Computed values

formula  space group  theory  result  lab value
TiAlSe  P4/nmm  PBEsol  c33 172.8 GPa; c44 56.00 GPa; Hill-averaged Poisson ratio 0.322  -
NaAlMo2O8  P-3m1  PBEsol  c33 48.37 GPa; c44 20.71 GPa; Hill-averaged Poisson ratio 0.269; longitudinal acoustic velocity (polycrystalline average) 4.976 km s⁻¹; polycrystalline shear wave velocity 2.797 km s⁻¹; Debye temperature Θ_D from the average sound velocity 384.1 K  -
KLi2P  R3m  BLYP  c33 46.45 GPa; c44 3.30 GPa; Hill-averaged Poisson ratio 0.262  -
InGa3Te3S  P3m1  rVV10  c33 37.20 GPa; c44 8.13 GPa; Hill-averaged Poisson ratio 0.274  -
ZrS  P4/nmm  PBEsol  c33 218.2 GPa; c44 36.82 GPa; Hill-averaged Poisson ratio 0.314; longitudinal acoustic velocity (polycrystalline average) 6.067 km s⁻¹; polycrystalline shear wave velocity 3.158 km s⁻¹; Debye temperature Θ_D from the average sound velocity 406.7 K  -
NaCd2GaSe4  I-42m  PBEsol  c33 41.80 GPa; c44 18.89 GPa; maximum zone-centre vibrational frequency of the computational cell 245.3 cm⁻¹; Hill-averaged Poisson ratio 0.367; longitudinal acoustic velocity (polycrystalline average) 3.485 km s⁻¹; polycrystalline shear wave velocity 1.596 km s⁻¹  -
Ba3Sb2  P-3m1  rev-vdW-DF2  c33 33.15 GPa; c44 16.03 GPa; Hill-averaged Poisson ratio 0.302; longitudinal acoustic velocity (polycrystalline average) 2.992 km s⁻¹; polycrystalline shear wave velocity 1.593 km s⁻¹; Debye temperature Θ_D from the average sound velocity 148.4 K  -
HfZrSnTe6  P3m1  rVV10  c33 36.16 GPa; c44 7.58 GPa; Hill-averaged Poisson ratio 0.302  -
HfNb3Mo2N6  P3m1  PBEsol  c33 607.8 GPa; c44 104.4 GPa; Hill-averaged Poisson ratio 0.306; longitudinal acoustic velocity (polycrystalline average) 7.396 km s⁻¹; polycrystalline shear wave velocity 3.910 km s⁻¹; Debye temperature Θ_D from the average sound velocity 596.5 K  -
MgCdZn2O4  I-4m2  PBEsol  c33 267.9 GPa; c44 78.25 GPa; Hill-averaged Poisson ratio 0.318; longitudinal acoustic velocity (polycrystalline average) 6.303 km s⁻¹; polycrystalline shear wave velocity 3.256 km s⁻¹; Debye temperature Θ_D from the average sound velocity 494.0 K  -
Mg2TiSnO6  R3  PBEsol  c33 240.7 GPa; c44 72.15 GPa; maximum zone-centre vibrational frequency of the computational cell 669.3 cm⁻¹; Hill-averaged Poisson ratio 0.285; longitudinal acoustic velocity (polycrystalline average) 7.421 km s⁻¹; polycrystalline shear wave velocity 4.068 km s⁻¹  -
CaCuGeH  P4/nmm  PBEsol  c33 74.92 GPa; c44 30.24 GPa; Hill-averaged Poisson ratio 0.265; longitudinal acoustic velocity (polycrystalline average) 4.505 km s⁻¹; polycrystalline shear wave velocity 2.548 km s⁻¹; Debye temperature Θ_D from the average sound velocity 341.8 K  -
WC-type MoC  -  r2SCAN  c33 895.7 GPa; c44 261.2 GPa; maximum zone-centre vibrational frequency of the computational cell 634.9 cm⁻¹; Hill-averaged Poisson ratio 0.217; longitudinal acoustic velocity (polycrystalline average) 8.997 km s⁻¹; polycrystalline shear wave velocity 5.407 km s⁻¹  MoC (hexagonal): Poisson's ratio 0.204
Sc2AuGa3  P3m1  PBEsol  c33 135.2 GPa; c44 68.29 GPa; Hill-averaged Poisson ratio 0.255; longitudinal acoustic velocity (polycrystalline average) 4.750 km s⁻¹; polycrystalline shear wave velocity 2.724 km s⁻¹; Debye temperature Θ_D from the average sound velocity 344.7 K  -
Li2AuAs  P63/mmc  PBEsol  c33 80.56 GPa; c44 17.75 GPa; Hill-averaged Poisson ratio 0.302; longitudinal acoustic velocity (polycrystalline average) 3.608 km s⁻¹; polycrystalline shear wave velocity 1.920 km s⁻¹; Debye temperature Θ_D from the average sound velocity 250.7 K  -
Pb2CGe  P-4m2  PBEsol  c33 71.20 GPa; c44 26.36 GPa; Hill-averaged Poisson ratio 0.352; longitudinal acoustic velocity (polycrystalline average) 3.153 km s⁻¹; polycrystalline shear wave velocity 1.508 km s⁻¹; Debye temperature Θ_D from the average sound velocity 173.7 K  -
Os2B3  P63/mmc  PBEsol  c33 929.1 GPa; c44 227.3 GPa; Hill-averaged Poisson ratio 0.254; longitudinal acoustic velocity (polycrystalline average) 6.718 km s⁻¹; polycrystalline shear wave velocity 3.860 km s⁻¹; Debye temperature Θ_D from the average sound velocity 602.3 K  -
GeHf2SiSb2  P-4m2  PBEsol  c33 231.1 GPa; c44 94.21 GPa; Drude plasma energy ħω_p averaged over directions 4.440 eV; unscreened plasma energy in the basal plane 5.093 eV; ω_p ∥ c 2.696 eV; ρ × λ (directional average) 17.81 10⁻¹⁶ Ω m²  -
Cd4SSe2Te  P4mm  PBEsol  c33 50.35 GPa; c44 22.12 GPa; Hill-averaged Poisson ratio 0.329; longitudinal acoustic velocity (polycrystalline average) 3.496 km s⁻¹; polycrystalline shear wave velocity 1.764 km s⁻¹; Debye temperature Θ_D from the average sound velocity 206.6 K  -
SrRh2GeP  I4mm  PBEsol  c33 78.51 GPa; c44 69.78 GPa; Drude plasma energy ħω_p averaged over directions 3.779 eV; unscreened plasma energy in the basal plane 3.393 eV; ω_p ∥ c 4.452 eV; ρ × λ (directional average) 16.98 10⁻¹⁶ Ω m²  -
TiPt2S2Se4  P3m1  rVV10  c33 34.97 GPa; c44 17.29 GPa; Hill-averaged Poisson ratio 0.264  -
YCu2GeSi  I4mm  PBEsol  c33 203.8 GPa; c44 83.47 GPa; Hill-averaged Poisson ratio 0.258; longitudinal acoustic velocity (polycrystalline average) 5.678 km s⁻¹; polycrystalline shear wave velocity 3.245 km s⁻¹; Debye temperature Θ_D from the average sound velocity 428.1 K  -
Ti2PtAuIn2  P-6m2  PBEsol  c33 225.1 GPa; c44 32.86 GPa; Drude plasma energy ħω_p averaged over directions 4.450 eV; unscreened plasma energy in the basal plane 2.826 eV; ω_p ∥ c 6.591 eV; ρ × λ (directional average) 10.60 10⁻¹⁶ Ω m²  -
TiHfCAs  P-6m2  PBEsol  c33 307.0 GPa; c44 155.9 GPa; Hill-averaged Poisson ratio 0.298; longitudinal acoustic velocity (polycrystalline average) 5.616 km s⁻¹; polycrystalline shear wave velocity 3.013 km s⁻¹; Debye temperature Θ_D from the average sound velocity 413.8 K  -